Calculated properties

DFT (r2SCAN) gives AlSr3As3 (#64) a net spin moment of 0.00 μB per atom.
DFT (r2SCAN) predicts that Ni3Zn2SbO8 (#166) has a net spin moment of 0.00 μB per atom.
DFT (r2SCAN) gives ZnTi2VN2 (P63/mmc) a net spin moment of 0.00 μB per atom.
hybrid DFT (HSE06) gives pyrochlore Pt2Dy2O7 (remark: 4f moments left out) a net spin moment of 0.00 μB per atom.
DFT (r2SCAN) gives Sn6Y2Li (#65) a net spin moment of 0.00 μB per atom.
DFT (r2SCAN) predicts that LaHS (#194) has a net spin moment of 0.00 μB per atom.
DFT (r2SCAN) gives ordered Sr0.5Ca0.5Cd2 (#191) a net spin moment of 0.00 μB per atom.
r2SCAN+rVV10 gives Sn3Bi2Te2S4 (#166) a net spin moment of 0.00 μB per atom.
DFT (r2SCAN) predicts that Ag2Mg4La (#139) has a net spin moment of 0.00 μB per atom.
DFT (r2SCAN) predicts that Au5Pm2 (#72) (remark: 4f moments left out) has a net spin moment of 0.00 μB per atom.
DFT (r2SCAN) predicts that β-Lu2Si2O7 has a net spin moment of 0.00 μB per atom.
DFT (r2SCAN) predicts that Mo5Ta7 (#65) has a net spin moment of 0.00 μB per atom.
DFT (r2SCAN) predicts that Pd3LaS4 (#223) has a net spin moment of 0.00 μB per atom.
DFT (r2SCAN) predicts that Pt4La3 (#148) has a net spin moment of 0.00 μB per atom.
r2SCAN+rVV10 gives Pd6SnBi2 (I4mm) a net spin moment of 0.00 μB per atom.
r2SCAN+rVV10 predicts that ThSbN (#12) has a net spin moment of 0.00 μB per atom.
HSE06+D3 predicts that Si2Te (#13) has a net spin moment of 0.00 μB per atom.
r2SCAN+rVV10 predicts that BiZr3Te (#129) has a net spin moment of 0.00 μB per atom.
r2SCAN+rVV10 gives Ga3CuAs2Se2 (#115) a net spin moment of 0.00 μB per atom.
DFT (r2SCAN) gives GaNbO4 (C2/m) a net spin moment of 0.00 μB per atom.
DFT (r2SCAN) predicts that Mo4HfSc (#216) has a net spin moment of 0.00 μB per atom.
r2SCAN+rVV10 predicts that Zn2GeS4 (#82) has a net spin moment of 0.00 μB per atom.
r2SCANh gives ordered Sr0.2Ca0.8O (#12) a net spin moment of 0.00 μB per atom.
DFT-PBEsol predicts that Al3Zr3C5 (#194) has a net spin moment of 0.00 μB per atom.